Calculated properties

gaseous Ir(CO)4, name: tetracarbonyliridium by ωB97M-V//ωB97X-D3(BJ) (remark: not checked against measurements) => vertical ionisation energy (VIE) 7.21 eV, IE_ad 6.68 eV, vertical EA 1.94 eV, adiabatic electron affinity E<sub>ea</sub> 2.80 eV, vertical detachment energy (VDE) of the anion 3.63 eV
gaseous GeCpMe3⁺, doublet, cation of: (cyclopentadienyl)trimethylgermane by ωB97X-D3(BJ) => ZPE 5.282 eV
gas-phase addition reaction Rh[MeC(NMe)2](CO) + NH<sub>3</sub> → RhH[MeC(NMe)2](NH<sub>2</sub>)(CO), Me-amd: N,N'-dimethylacetamidinate by transition-state theory with Eckart tunneling on r2SCAN-D4//ωB97X-D3(BJ) (remark: the same calculation in ωB97M-V missed its lab check on rates; may be far slower at low pressure; the pair may be trapped as a complex) => log10 of the bimolecular rate constant in cm³/(molecule·s) at 100 °C (high-pressure limit) -10.9, log10 of the bimolecular rate constant in cm³/(molecule·s) at 200 °C (high-pressure limit) -11.5, log10 of the bimolecular rate constant in cm³/(molecule·s) at 300 °C (high-pressure limit) -11.9, log10 of the bimolecular rate constant in cm³/(molecule·s) at 400 °C (high-pressure limit) -12.1
decomposition of surface-bound CH<sub>2</sub>CH to surface-bound C<sub>2</sub>H<sub>2</sub> and hydrogen adatom on Ru(10-11) by optB88-vdW//rev-vdW-DF2 (remark: the same calculation in rev-vdW-DF2 missed its lab check) => forward activation barrier from the adsorbed reactant 0.11 eV